Simulation summary

- triclinic Ni2CoV3(PO4)6 (space group P1): r2SCAN+U site-resolved magnetic moment (Co) 2.59 Bohr magnetons
- tetragonal CmTe2O5Br (space group I4/mmm): r2SCAN+rVV10 Te–O nearest-neighbor distance 1.92 Å, closest curium–oxygen separation 2.57 Å, Te–Br nearest-neighbor distance 3.33 Å
- tetragonal La3Ge2 (space group P4/mbm): r2SCAN average QTAIM charge of La 1.04 e, average QTAIM charge of Ge -1.56 e
- rhombohedral Rb4Pu3SbTe8 (space group R-3m): r2SCAN+rVV10 valence band edge splitting ΔEv between spin channels 0.47 eV, fully spin-polarised energy range at the bottom of the conduction band 0.60 eV
- tetragonal Pd4Pt4Au (space group I4/mmm): r2SCAN L* value 87, CIELAB a* 1, CIELAB yellow-blue coordinate b* 4, metric chroma C*ab 4
- orthorhombic YSc5Pd6 (space group Cmmm): r2SCAN shear modulus 35.9 GPa, elastic modulus 97.6 GPa, Poisson's ratio ν 0.36, D_calc 7.13 g cm⁻³, K 115 GPa, universal elastic anisotropy index 0.04
- monoclinic Sb2O3(TeO3)2 (space group P21/c): r2SCAN E_form -1.27 eV/atom
- monoclinic Zr2PtGe2 (space group C2/m): r2SCAN bulk elastic modulus 155 GPa
- orthorhombic Mn13Fe3 (space group Amm2): r2SCAN average volume per atom 13.8 Å^3/atom
- Hf3MnCo2 (space group P4/mmm): r2SCAN stiffness coefficient c11 299 GPa, stiffness coefficient c12 87.9 GPa, stiffness coefficient c13 93.8 GPa, stiffness coefficient c33 274 GPa, stiffness coefficient c44 65.6 GPa, stiffness coefficient c66 72.1 GPa
- hexagonal TlICl2 (space group P63/mmc): r2SCAN with spin–orbit coupling magnitude of the valence-band spin splitting 0.00 meV, VB spin-splitting coefficient α 0.00 eV Å, spin splitting of the conduction band 0.00 meV, conduction band spin splitting parameter αc 0.00 eV Å
- CuZnF6 (space group R-3): r2SCAN 450 nm reflectance 34 %, 550 nm reflectance 35 %, 633 nm reflectance 37 %, 650 nm reflectance 36 %